compound, symmetry, case, theory, remark, energy of formation [eV/atom], experimental value
Cd6S3Te2Se, P31m, -, revTPSS, doubtful: it includes the strain energy of another functional's geometry, -0.46, -
InGaSe3 (indium gallium selenide), P6_3/mmc, -, r2SCAN meta-GGA, -, -0.51, -
SnWO5 (tin tungsten oxide), Pm, -, DFT (PBEsol), -, -1.85, -
Zr4CoP (zirconium cobalt phosphide), P4/mcc, -, DFT (PBE), -, -0.64, -
GaIn2N3 (gallium indium nitride), P3m1, -, DFT-LDA, doubtful: it includes the strain energy of another functional's geometry, -0.48, -
AlGa3SbP3, R3m, -, r2SCAN meta-GGA, -, -0.43, -
PtSSe, P-3m1, P-3m1 order with 12% unlike pairs, PBE+D3(BJ), -, -0.41, -
cubic barium metastannate, Pm-3m, -, DFT (PBE), -, -2.23, -
SnGeSiN4, Cm, -, r2SCAN meta-GGA, -, -0.19, -
Pb2AsVO6, Amm2, -, DFT (PBEsol), -, -1.65, -
ordered Sn0.25Si0.75O2, Immm, -, PBE+D3, doubtful: it includes the strain energy of another functional's geometry, -2.24, -
Cs2ZrCl3I3, R3m, -, PET-OMat-S (machine-learned potential), -, -1.80, -
V2MoO6 (vanadium molybdenum oxide), P4_2/mnm, -, r2SCAN meta-GGA, doubtful: it includes the strain energy of another functional's geometry, -2.43, -
Mg2VFe3O8 (magnesium vanadium iron oxide), C2/m, -, PBE+U, -, -2.27, -
AlGa5N6, P31m, -, r2SCAN meta-GGA, doubtful: it includes the strain energy of another functional's geometry, -0.84, -
BST 50/50 (BaSrTi2O6), P4/mmm, -, SevenNet-l3i5 (machine-learned potential), -, -3.11, -
h-magnesium monoxide, P6_3/mmc, -, DFT (PBEsol), -, -2.72, "MgO (NaCl type, Fm-3m): formation enthalpy = -601.7 kJ/mol (298 K)"
Pb2HfTiO6, R3m, -, DFT-LDA, -, -2.72, -
Pt2AlCu9 intermetallic, P4/mmm, -, MACE-MPA-0 (machine-learned potential), -, -0.15, -
SrSbP, P4/nmm, -, DFT (PBEsol), -, -0.69, -
rock-salt HfN, Fm-3m, -, MS2, doubtful: it includes the strain energy of another functional's geometry, -1.77, formation enthalpy = -369.3 kJ/mol (298 K)
TiMoC (titanium molybdenum carbide), P3m1, -, r2SCAN+rVV10, doubtful: it includes the strain energy of another functional's geometry, -0.55, -
InGaAl2O6 (indium gallium aluminum oxide), R3, -, PBE+D3(BJ), doubtful: it includes the strain energy of another functional's geometry, -2.37, -
Ba2SrHf3O9 (barium strontium hafnium oxide), Cmmm, -, MACE-MPA-0+D3(BJ) (machine-learned potential), -, -3.62, -
ordered InP0.5As0.5, Cm, -, PW91, -, -0.24, -
carborundum (SiC), Imm2, -, DFT-LDA, -, 0.48, "SiC (cubic, beta, F-43m): formation enthalpy = -65.3 kJ/mol (298.15 K)"
ordered Ta0.5Nb0.5N, Cm, -, DFT (PBEsol), -, -0.88, -
YScO3, R-3c, -, DFT (PBE), doubtful: it includes the strain energy of another functional's geometry, -3.46, -
Cu4SnN4 (copper tin nitride), P-43m, -, DFT (PBEsol), -, 0.70, -
SnSi2Ge3, Imm2, -, RPBE, doubtful: it includes the strain energy of another functional's geometry, 0.06, -
Mg4SnSiO8, P3m1, -, DFT-LDA, doubtful: it includes the strain energy of another functional's geometry, -2.72, -
SrCuTiO4 (strontium copper titanium oxide), I4mm, -, SevenNet-0 (machine-learned potential), -, -2.05, -